r2SCAN+rVV10 predicts that the reaction GeH3Cl(g) → GeH3* + Cl* (dissociative adsorption) at the two atoms of one dimer (bare Si and bare Si) on silicon (001)-2x1 passivated with hydrogen except at the sites involved (cell area 2.36 nm²) has a transition-state shift in the cell's outward dipole with respect to the surface before the reaction step of 0.50 e Å, a transition-state Hirshfeld charge of the reacting germanium atom of 0.32 e, a transition-state Hirshfeld charge of the reacting chlorine atom of 0.01 e and a change in the cell's outward dipole (with the products adsorbed, from the surface before the step) of -0.05 e Å.
r2SCAN+rVV10 predicts that the etch step (*O)SiF3 + CHF3(g) → *OCHF2 + SiF4(g) (CHF3 breaking the last Si-O back bond; once the site has reacted with 1 HF) on hydroxylated α-quartz SiO$_{2}$(0001) (9.7 geminal silanols/nm²) (cell area 1.44 nm²) has a dipole moment change Δμ$_{z}$ per cell (z pointing out of the surface, after minus before the step, any volatile product removed) of 0.12 e Å.
r2SCAN+rVV10 predicts that the etch step (*Ge)(*GeH)(*Si)Si(OH) + H2O(g) + H2O(g) → (*Ge)(*GeH)Si(OH)2 + *SiH + H2O(g) (H2O breaking the Si-Si back bond, with a second H2O as the proton's relay) on H-terminated Si$_{0.5}$Ge$_{0.5}$(100)-(2×1) with one H per dimer atom (scission of the 2.36 Å bond at the Si center initially coordinated by one O (1.66 Å), one Si (2.36 Å) and two Ge (2.41, 2.47 Å), 1.22 nm² cell) (remark: one random arrangement of the alloy) has a difference in outward supercell dipole between the transition state and the starting surface (TS minus surface) of 0.25 e Å and a dipole moment change Δμ$_{z}$ per cell (z pointing out of the surface, after minus before the step, any volatile product removed) of -0.01 e Å.
r2SCAN+rVV10 gives the reaction N-H* + SiHCl3 → N-SiCl3* + H2 (first ligand exchange) on (0001)-oriented beta-Si$_{3}$N$_{4}$ with surface concentrations of 6.0 NH$_{2}$/nm2 and 6.0 NH/nm2 (cell area 1.50 nm²) a change in slab dipole per cell along the outward normal from before to after the step, once any volatile product has left of -0.51 e Å.